Computed values

Q: What does HISS give for Ta4Pt5Zn (space group P4/mmm)?
A: The density of states within about 0.2 eV of the Fermi level is 0.304 states/eV per atom.

Q: What does PBEsol give for a (110)-oriented slab of MgSc₃In₂ (approx. thickness 8 Å, Al instead of the outermost In)?
A: The calculated band gap is 0.0 eV.